First-principles data

crystal	space group	system	lab value	functional	remark	result
Co6WTi	P4/mmm	-	-	DFT (PBE)	-	density of electronic states g(E) within roughly 0.2 eV on either side of the Fermi level 0.953 states/eV per atom
Ta3LaO9	C2/m	-1% [010] uniaxial strain	-	DFT (PBEsol)	doubtful	electron effective mass 0.46 m_e
D88 Mo5Si3	-	-3% strain along the [0001] axis, no transverse cell relaxation	-	MACE-MPA-0 (machine-learned potential)	-	E(ε) − E(0) 19.26 meV atom⁻¹; uniaxial stress σ (positive in tension) -15.44 GPa
CoNaF4	Cmmm	-	-	SCAN	-	magnetic moment per atom 0.7 μ_B/atom
GaAlN2	P3m1	-	-	GW (G0W0 from PBE)	-	calculated VBM–CBM gap 4.3 eV
Li4Cl3Br	C2/m	-1.5% biaxial strain in the (001) plane	-	DFT (PBEsol)	-	distance from Br to its farthest first-shell neighbor 2.651 Å; out-of-plane strain ε⊥ for the (001) orientation 0.996 %
InNdSr2	Fm-3m	-	-	DFT (PBE)	-	atomic volume 38 Å^3/atom
NbTa4C5	I4/mmm	-	-	PET-OMAD-S (machine-learned potential)	-	atomic volume 11 Å^3/atom
Si2GeC	Cm	external pressure of 4 GPa	-	DFT (PBEsol)	-	atomic volume 15 Å^3/atom
AlAgSSe	R3m	-	-	r2SCAN meta-GGA	-	atomic volume 23 Å^3/atom
ZrSi3Ge4	P3m1	-	-	rSCAN	doubtful: it includes the strain energy of another functional's geometry	formation energy per atom 0.2 eV per atom
Ni6CoPt	P4/mmm	-	-	r2SCAN meta-GGA	-	density of electronic states g(E) within roughly 0.2 eV on either side of the Fermi level 1.074 states/eV per atom; spin polarization around the Fermi energy -71.52 %; largest atomic spin magnetic moment 2.106 μB
BaPbCuO3	Imm2	at 2.5 GPa	-	DFT (PBEsol)	-	lattice parameter a 3.579 Å; cell length b 4.022 Å; lattice constant c 12.96 Å; crystal density 8.117 g/cc; mean nearest-neighbour distance 2.131 Å; avg. NN distance at the Ba site (7 neighbors) 2.690 Å
Hf3Mo3Sn2	R32	-	-	MS2	doubtful: it includes the strain energy of another functional's geometry	formation energy per atom -0.2 eV per atom
RuTaN2	P-6	-	-	MACE-MPA-0 (machine-learned potential)	without LO-TO splitting	top zone-centre optical mode 468 cm⁻¹
spinel Cr2CuS4	-	external pressure of 5 GPa	Cr2CuS4 (spinel, Fd-3m) at ambient pressure: a = 9.82 Å	DFT (PBE)	-	lattice parameter a 9.689 Å; crystal density 4.320 g/cc; mean nearest-neighbour distance 2.259 Å; avg. NN distance at the Cu site (4 neighbors) 2.221 Å
Sr3YSi8	R32	-	-	SevenNet-0 (machine-learned potential)	-	atomic volume 23 Å^3/atom
Mo4SSeTe6	Pm	-1.5% [010] uniaxial strain	-	HSE06@PBE	-	calculated VBM–CBM gap 1.0 eV
Al2Mo3Nb3	Pmm2	-	-	DFT (PBEsol)	-	atomic volume 16 Å^3/atom
TiMoC2	R-3m	at 9 GPa	-	DFT (PBE)	-	lattice parameter a 3.030 Å; lattice constant c 15.00 Å; crystal density 7.011 g/cc; mean nearest-neighbour distance 2.144 Å; avg. NN distance at the Ti site (6 neighbors) 2.138 Å
Hf2SrBaO6	P4/nbm	-	-	MACE-MPA-0 (machine-learned potential)	-	formation energy per atom -3.5 eV per atom
cubic SrF2	Fm-3m	-	-	GW (G0W0 from PBE)	-	calculated min. direct gap 10.33 eV
HfRhGe	P-62m	+2% biaxial strain in the (0001) plane, other dimensions held	-	DFT (PBEsol)	-	density of electronic states g(E) within roughly 0.2 eV on either side of the Fermi level 0.724 states/eV per atom; direction-averaged in-plane stress σip (positive for tension) 7.514 GPa
NbTaNa2O6	R3	-	-	DFT (PBE)	doubtful	directionally averaged hole effective mass (harmonic mean) 3.348 m_e